{"compound": "the reaction HN(CH3)2* → CH3NHCH2* + H* on Ir(111)", "method": "harmonic transition-state theory on RPBE//rev-vdW-DF2", "base-10 logarithm of the forward reaction rate constant in s⁻¹ at 200 °C": 4.2, "base-10 logarithm of the forward reaction rate constant in s⁻¹ at 300 °C": 5.7, "base-10 logarithm of the forward reaction rate constant in s⁻¹ at 400 °C": 6.7, "lg(k_rev/s⁻¹) at 300 °C, site-normalised, unit coverages": 4.1, "log10 of the fraction of gas-phase collisions with the surface that lead to reaction at 300 °C": -7.8}
{"compound": "OH-terminated amorphous TiO2 (4.1 OH nm⁻²)", "system": "inhibitor layer of bis(dimethylamino)dimethylsilane (bound by SiMe2(NMe2)2 + H* → SiC4H12N* + C2H7N), 1.46 nm² cell", "method": "HSE06-D3(BJ)//r²SCAN+rVV10", "remark": "r2SCAN+rVV10 missed its lab check on layers' densities and losses; one patch of a glass that a learned potential made", "reaction energy per molecule for raising the grafting density from 0 to 0.7 nm⁻² [eV]": -1.59, "reaction energy per molecule for raising the grafting density from 0.7 to 1.4 nm⁻² [eV]": -1.53, "reaction energy per molecule for raising the grafting density from 1.4 to 2 nm⁻² [eV]": -1.22, "reaction energy per molecule for raising the grafting density from 2 to 2.7 nm⁻² [eV]": -0.71}
{"compound": "polar orthorhombic HfO2 (space group 29) with cation-site Sr at 6.25% and compensating O vacancies on 3.12% of the O sublattice", "system": "(111) film at 0% biaxial strain, one quasi-random Hf30Sr2O62 cell", "method": "r²SCAN+rVV10", "remark": "not checked against measurements", "lattice constant a [angstrom]": 5.257, "b-axis lattice constant [angstrom]": 5.022, "unit-cell dimension along the c axis [angstrom]": 5.095}
{"compound": "cleavage of fluorine from surface-bound SiClF, with SiCl and F both staying adsorbed, on tetragonal WSi2(112) terminated by silicon", "method": "optB88-vdW//rev-vdW-DF2", "remark": "not checked against measurements", "ΔE of reaction with adsorbates at infinite separation [eV]": -0.20}
{"compound": "bare W(110) surface", "system": "reaction C6H6N* + H2 → aniline + H* at a full inhibitor layer of aniline (bound by aniline → C6H6N* + ½ H2; 2.0 per nm²), 1.48 nm² cell", "method": "optB88-vdW//r²SCAN+rVV10", "remark": "r2SCAN+rVV10 missed its lab check on layers' densities and losses; a barrierless path may exist; includes a rearrangement of the surface; the adsorbed molecule has a nearly broken bond; the saddle covers only part of the step", "surface reaction barrier starting from the adsorbed state [eV]": 0.24}
{"compound": "gas-phase dissociative ionization e⁻ + Hf(CF3)(OMe)3 → Hf(CF3)(OMe)2 + OCH3⁺ (rearranged) + 2 e⁻", "method": "B2GP-PLYP-D3(BJ)//ωB97X-D3(BJ)", "remark": "not checked against measurements", "thermochemical threshold at 0 K [eV]": 12.71}
{"compound": "isolated neutral V–Co atom pair", "system": "lowest electronic state found, relative to the separate atoms", "method": "scalar-relativistic CCSD(T)", "remark": "not checked against measurements; less sure, as one determinant describes the pair poorly", "interaction energy ΔE_int at 0.35 Å [eV]": 2993.0, "interaction energy ΔE_int at 1.3 Å [eV]": 7.742, "interaction energy ΔE_int at 1.4 Å [eV]": 3.382, "interaction energy ΔE_int at 1.6 Å [eV]": -0.275}
{"compound": "amorphous Si36N22C28H54 (SiCN:H, [H] = 39 at.%)", "system": "reaction Si-N + CH3OH → Si-OCH3 + H-N of one molecule with one Si-N bond, at one 1.77 Å bond picked for a low transition state, with the attacked Si bonded to 2 N and 2 C, and the leaving N to 1 H and 2 Si at angles of 116° and 118° to the bond", "method": "r²SCAN on r²SCAN+rVV10 geometries", "remark": "the same calculation in r2SCAN+rVV10 missed its lab check on reaction energies; the glass is a bond-switching model; the attacked bond doesn't fully break", "product-state energy with the free molecule plus empty glass as the zero of energy (negative = more stable) [eV]": -0.45}
{"compound": "hydroxylated monoclinic ZrO2 (-111) surface with a bridging OH density of 4.5 nm⁻²", "system": "reaction [C5H13O2Si]* + Ru(tmm)(CO)3 → [C5H13O2Si]Ru(tmm)(CO)2* + CO (Ru(tmm)(CO)3 = tricarbonyl(trimethylenemethane)ruthenium) at a full inhibitor layer of trimethoxy(propyl)silane (bound by Si(nPr)(OMe)3 + H* → SiC5H13O2* + CH4O; 2.3 per nm²), less one molecule per cell,, 1.33 nm² cell", "method": "rev-vdW-DF2//r²SCAN+rVV10", "remark": "not checked against measurements; from a constrained structure, not a true saddle", "saddle-point energy relative to the isolated reactants [eV]": 2.78, "surface reaction barrier starting from the adsorbed state [eV]": 3.64}
{"compound": "amorphous In-Ga-Zn oxide (In:Ga:Zn = 4:1:1)", "system": "O atom (bonded to 3 In and 1 Ga at 2.06 to 2.38 Å), defect-free, quenched sample 1", "method": "LAK on r²SCAN geometries", "remark": "such values missed their lab check; a learned potential made the glass", "¹⁷O C_Q [MHz]": 1.81}
{"compound": "OH-terminated amorphous SiO2 (4.1 OH nm⁻²)", "system": "reaction O-H* + Mo(PhEt)2 → O-Mo(PhEt)(PhEt·H)* (Mo(PhEt)2 = bis(ethylbenzene)molybdenum) at a full inhibitor layer of bis(dimethylamino)dimethylsilane (bound by SiMe2(NMe2)2 + H* → SiC4H12N* + C2H7N; 2.1 per nm²), less one molecule per cell,, 1.45 nm² cell, gas at 10 Pa", "method": "transition-state theory on r²SCAN+rVV10", "remark": "not checked against measurements; a lower path may exist; a spectator ligand has slipped on or left its metal; an unconfirmed saddle; one patch of a glass that a learned potential made; the reference layer relaxed to a lower form; the slab has a lower form; with estimated vibrations", "common logarithm of the net per-site reaction rate in s⁻¹ at 150 °C, competition from other reactions ignored": -22.3, "common logarithm of the net per-site reaction rate in s⁻¹ at 250 °C, competition from other reactions ignored": -18.4, "common logarithm of the net per-site reaction rate in s⁻¹ at 350 °C, competition from other reactions ignored": -15.9}
{"compound": "OH-terminated amorphous Ta2O5 (4.7 OH nm⁻²)", "system": "reaction O-H* + Ru(acac)3 → O-Ru(acac)2* + Hacac (Ru(acac)3 = tris(acetylacetonato)ruthenium), 1.27 nm² cell, gas at 10 Pa", "method": "transition-state theory on optB88-vdW//r²SCAN+rVV10", "remark": "r2SCAN+rVV10 missed its lab check on sticking probabilities; crowded by its periodic images; one patch of a glass that a learned potential made; the slab has a lower form", "Arrhenius parameter Ea for the rate constant from the adsorbed state at 250 °C [eV]": 1.70, "base-10 logarithm of the unimolecular rate constant from the adsorbed state in s⁻¹ at 250 °C": -2.8, "log10 kr (reverse reaction, kr in s⁻¹) at 250 °C": 0.5, "base-10 logarithm of the reactive sticking coefficient, 250 °C": -4.9}
{"compound": "aqueous oxidation of the Si-H bond of SiH(SiH3)2-H (a cluster model of silicon) by H2O2 with H3O⁺", "system": "3 further explicit waters, etchant at 1 mol/L, its parts already together, one-step oxidation", "method": "ωB97M-V/SMD//B3LYP-D4", "remark": "this method missed its lab check", "E_elec(RC) rel. to isolated reactants [kJ mol⁻¹]": -20.3, "electronic energy change from the isolated reactants to the product complex [kJ mol⁻¹]": -449.1}
{"compound": "an isolated pair of neutral Sc and As atoms", "system": "lowest electronic state found, relative to the separate atoms", "method": "scalar-relativistic CCSD(T)", "remark": "not checked against measurements; less sure, as one determinant describes the pair poorly", "interaction energy ΔE_int at 1.3 Å [eV]": 30.88}
{"compound": "an isolated pair of neutral N and Sr atoms", "system": "lowest electronic state found, spin-unrestricted", "method": "scalar-relativistic r²SCAN", "twice the total spin projection (2S_z) at 1.6 Å": 1, "twice the total spin projection (2S_z) at 1.8 Å": 1, "twice the total spin projection (2S_z) at 2 Å": 1}
{"compound": "reaction SiH3Cl* → SiH3* + Cl* on Si-terminated NiSi2(111) precovered with 3.3 (EtCp) per nm²", "system": "1.54 nm² cell", "method": "r²SCAN+rVV10//rev-vdW-DF2", "remark": "the same calculation in rev-vdW-DF2 missed its lab check on clean surfaces' barriers; the layer has a lower arrangement that the search missed; the barrier may be too high, as the path starts above the reactants' lowest state; the surface itself rearranges; the search may have missed a lower arrangement of the layer; the clean surface's cell may differ in width", "difference in gas-referenced transition-state energy between the covered and clean surfaces (covered − clean) [eV]": 0.92}
{"compound": "MoI3 (molybdenum triiodide)", "space_group": "P63/mcm", "method": "r²SCAN+rVV10//rev-vdW-DF2", "remark": "not checked against measurements; has imaginary modes; open d shells are described poorly without a U", "formation enthalpy (from solid Mo and I₂ gas) [eV per atom]": -0.68}
{"compound": "the gas-phase dissociative ionization e⁻ + SiH2(AsH3) → SiH(AsH3)⁺ + H + 2 e⁻", "method": "CCSD(T)//ωB97X-D3(BJ)", "remark": "not checked against measurements", "thermochemical threshold at 0 K [eV]": 10.04}
{"compound": "polar orthorhombic HfO2 (space group Pca2_1) with 3.12% of the cations replaced by La and 3.12% by Ta", "system": "stress-free, one quasi-random Hf30LaTaO64 cell, single domain, axis 1 the long one and 3 along the polarization as counted from fluorite", "method": "hybrid DFT (HSE06)", "remark": "not checked against measurements", "second-order elastic constant C11 [GPa]": 351, "second-order elastic constant C22 [GPa]": 413, "second-order elastic constant C33 [GPa]": 400, "second-order elastic constant C23 [GPa]": 133, "second-order elastic constant C13 [GPa]": 100, "second-order elastic constant C12 [GPa]": 137}
{"compound": "wurtzite AlN with In on 33.3% of the cation sites", "system": "(0001) film at +2% biaxial strain, one quasi-random Al32In16N48 cell", "method": "r²SCAN+rVV10", "mean in-plane Born effective charge of Al (plane normal to c) [e]": 2.59, "mean Z*zz of Al (z ∥ c) [e]": 2.71, "mean in-plane Born effective charge of In (plane normal to c) [e]": 2.72, "mean Z*zz of In (z ∥ c) [e]": 2.95, "mean in-plane Born effective charge of N (plane normal to c) [e]": -2.64, "mean Z*zz of N (z ∥ c) [e]": -2.79}
{"compound": "lone rhenium (Re) atom on free-standing monolayer h-BN with a six-atom vacancy (one ring) singly H-terminated at each of 6 rim atoms", "method": "rev-vdW-DF2 on r²SCAN+rVV10 geometries", "remark": "not checked against measurements; the path didn't fully converge; a trap on the path costs more to leave; this method shows no barrier at that structure", "energy barrier for passing through the monolayer from the landing site [eV]": -0.06}
{"compound": "hydrogenated amorphous silicon carbide (SiC:H) with 42% H (modelled as Si40C44H60)", "system": "one CO2 molecule, at one cell's bottleneck, centred 1.48 Å from the nearest atom of the undisturbed glass, closest contact C to H 2.00 Å", "method": "r²SCAN on r²SCAN+rVV10 geometries", "remark": "not checked against measurements; the glass is a bond-switching model; for the intact gas, which may also react with the glass", "overall permeation barrier along the optimal minimum-energy path (MEP) through the glass, referenced to the isolated gas species [eV]": 1.15, "Ea for diffusion (highest transition state on the easiest route through the glass vs. the most stable site) [eV]": 1.19}
{"compound": "gas-phase reaction SnH2(NH3) → SnH2 + NH3", "method": "a collision-limit estimate on CCSD(T)//PBE0-D3(BJ)", "remark": "not checked against measurements", "upper-bound log10 k(p→∞) at 200 °C, with k in s⁻¹": 7.8, "upper-bound log10 k(p→∞) at 300 °C, with k in s⁻¹": 9.3, "upper-bound log10 k(p→∞) at 400 °C, with k in s⁻¹": 10.3}
{"compound": "the reaction AlH3(N(CH3)3)* → AlH3* + N(CH3)3* on Ru(0001)", "method": "rev-vdW-DF2", "remark": "it probably has a faster way to split", "TS Al···N distance (bond cleavage) [angstrom]": 3.50, "rigid-slab imaginary frequency at the first-order saddle point, given as a positive number [cm⁻¹]": 58, "net QTAIM charge on the adsorbate in the transition state [e]": 0.53, "ΔZPE‡ (forward) [eV]": -0.10}
{"compound": "4H-SiC", "space_group": "P63mc", "system": "Co on C's site, 4H polytype, quasi-cubic (k) C site, charge -1, Co relaxed off the site, like an interstitial beside a vacancy", "method": "hybrid DFT (HSE06)", "remark": "from a small supercell, whose images affect the defect strongly", "smallest eigenvalue of the on-site force-constant matrix of Co [eV/Å²]": 21.8, "on-site IFC of Co (intermediate axis) [eV/Å²]": 23.3, "on-site IFC of Co (stiffest axis) [eV/Å²]": 25.4}
{"compound": "gaseous BF3⁺", "system": "doublet, cation of: boron trifluoride", "method": "ωB97X-D3(BJ)", "center-to-ligand d_min(B–F) [angstrom]": 1.253, "longest B–F distance from the central atom to a ligand [angstrom]": 1.366, "F-B-F bond angle (min.) [degrees]": 92, "max. bond angle F-B-F [degrees]": 134}
{"compound": "silicon-rich hydrogenated amorphous silicon nitride (SiN:H) with 13% H (modelled as Si52N56H16)", "system": "reaction Si-Si + HF → Si-F + H-Si of one molecule with one Si-Si bond, at one 2.56 Å bond picked for a low transition state, with the attacked Si bonded to 1 H, 2 N and 1 Si, and the leaving Si to 1 N and 3 Si at angles of 89°, 118° and 126° to the bond, at the transition state", "method": "r²SCAN+rVV10", "remark": "the glass is a bond-switching model; other bonds change too; the highest of 4 saddles; a higher saddle may lie on the way", "magnitude of the imaginary frequency with all other glass atoms fixed [cm⁻¹]": 606, "distance between the attacked and leaving Si atoms [angstrom]": 2.52, "Si–F distance (attacked atom to the molecule's F) [angstrom]": 3.53, "interatomic distance between the reacting molecule's F and the migrating H [angstrom]": 1.12, "internuclear distance r from the migrating H to the leaving-group Si [angstrom]": 1.89}
{"compound": "a-SiOC (9 at.% C, H-free, Si42C10O64 supercell)", "system": "reaction Si-O + H2 → Si-H + H-O of one molecule with one Si-O bond, at one 1.67 Å bond picked for a low transition state, with the attacked Si bonded to 4 O, and the leaving O to 2 Si at an angle of 158° to the bond", "method": "transition-state theory on r²SCAN+rVV10", "remark": "not checked against measurements; the glass is a bond-switching model; no tunnelling or back reaction", "base-10 logarithm of the ZPE-inclusive rate prefactor in s⁻¹ at 25 °C": 9.1, "log10(k/s⁻¹) at 400 °C, with the molecule already next to the bond": -2.8, "common logarithm of the rate per bond in s⁻¹ at sorption equilibrium with 1 bar of gas at 400 °C": -4.9, "base-10 logarithm of the ZPE-inclusive rate prefactor in s⁻¹ at 400 °C": 9.2, "log10(k/s⁻¹) at 900 °C, with the molecule already next to the bond": 2.2, "common logarithm of the rate per bond in s⁻¹ at sorption equilibrium with 1 bar of gas at 900 °C": 0.1}
{"compound": "gas-phase reaction Ta(NtBu)(NEtMe)3 → Ta(NtBu)(NHMe)(NEtMe)2 + C2H4", "method": "transition-state theory on PBE0-D3(BJ)", "remark": "not checked against measurements", "common logarithm of the unimolecular rate coefficient in the high-pressure limit (s⁻¹), 200 °C": -17.0, "common logarithm of the unimolecular rate coefficient in the high-pressure limit (s⁻¹), 300 °C": -11.7, "common logarithm of the unimolecular rate coefficient in the high-pressure limit (s⁻¹), 400 °C": -7.9}
{"compound": "non-crystalline InGaZnO4", "system": "O atom (of a hydroxyl; neighbours Ga at 1.92 Å (which has 5 O), Zn at 1.98 Å (5 O); H at 0.983 Å; 0.98 Å from the defect) at interstitial H (charge -1; as a hydroxyl; nearest metals Ga at 2.4 Å, Ga at 2.4 Å, Zn at 2.6 Å, Zn at 3.1 Å and Zn at 3.1 Å)", "method": "LAK on r²SCAN geometries", "remark": "such values missed their lab check; a learned potential made the glass; metals trap two of the electrons, and in HSE06 such forms are almost never as stable as charge +1; includes a lasting rearrangement of the glass", "¹⁷O C_Q [MHz]": -5.30, "ηQ": 0.46}
{"compound": "glassy La2O3", "system": "one H2O molecule, at one cell's lowest site, centred 2.45 Å from the nearest atom of the undisturbed glass, closest contact H to O 1.51 Å, at rest", "method": "r²SCAN+rVV10", "remark": "a learned potential made the glass; bonds of the glass change; for the intact gas, which may also react with the glass; the energy may include a settling of the glass", "ω_harm of the guest (highest mode, fixed host) [cm⁻¹]": 2690, "guest harm. vib. freq. (2nd highest, glass fixed) [cm⁻¹]": 2380, "3rd highest guest harmonic frequency in the frozen-host approximation [cm⁻¹]": 1600, "harmonic wavenumber ν̃ of the 4th highest guest mode in a rigid glass matrix [cm⁻¹]": 1340, "harmonic wavenumber ν̃ of the 5th highest guest mode in a rigid glass matrix [cm⁻¹]": 1000, "harmonic wavenumber ν̃ of the 6th highest guest mode in a rigid glass matrix [cm⁻¹]": 880}
{"compound": "isolated neutral B–Ca atom pair", "system": "lowest electronic state found, relative to the separate atoms", "method": "scalar-relativistic r²SCAN", "remark": "not checked against measurements", "interaction energy ΔE_int at 0.35 Å [eV]": 703.2, "interaction energy ΔE_int at 0.4 Å [eV]": 505.6, "interaction energy ΔE_int at 0.45 Å [eV]": 376.9, "interaction energy ΔE_int at 0.5 Å [eV]": 290.0, "interaction energy ΔE_int at 0.6 Å [eV]": 180.8, "interaction energy ΔE_int at 0.7 Å [eV]": 112.1}